Calculated properties

1. rutile GeO2 in P42/mnm, interstitial K: DD-RSH-CAM nearest-neighbor K-O distance (charge state +1) 2.15 angstrom